First-principles data

Formula, Symmetry, Functional, Remark, Magnetic moment [μB per atom]
Li3Ca4OsN4, Cmmm, PBEsol, -, 0.03
ClErO, P6_3mc, r2SCAN+rVV10, 4f moments left out, 0.00
BiMnMoTe4, R3m, r2SCAN+rVV10, -, 0.00
HfPt6Ta, Pmm2, PBE, -, 0.00
AgN2NaO6, R-3, r2SCAN+rVV10, -, 0.00
BaSrPd4, F-43m, r2SCAN, -, 0.00
Li2MoO6Ra2, R-3m, r2SCAN, -, 0.00
KLiZnTe2, I-4m2, r2SCAN, -, 0.00
BaAl2Se4, P4/nbm, r2SCAN+rVV10, -, 0.00
AgMg2Pd, Fm-3m, PBEsol, -, 0.00
PbPt2, I4/mmm, r2SCAN+rVV10, -, 0.00
chalcopyrite CuGaTe2, I-42d, HSE06, -, 0.00
lithium bismuthate, R3c, rev-vdW-DF2, -, 0.00
AlBCdO4, I-4, r2SCAN, -, 0.00
InI2Cl, I4/mmm, r2SCAN+rVV10, -, 0.00
MgPPt5, P4/mmm, r2SCAN, -, 0.00
RbBaScBr6, P21, r2SCAN+rVV10, -, 0.00
TaSb, P-6m2, r2SCAN+rVV10, -, 0.00
C2NbSc2, P3m1, r2SCAN+rVV10, -, 0.00
rhombohedral gallium fluoride, -, r2SCAN, -, 0.00
ClIn5S2, I4/mcm, r2SCAN+rVV10, -, 0.00
B4CrHf, Cmmm, r2SCAN, -, 0.00
Cl2SeZn2, I-4m2, r2SCAN+rVV10, -, 0.00
Co2N3Re, P4/mmm, r2SCAN, -, 0.61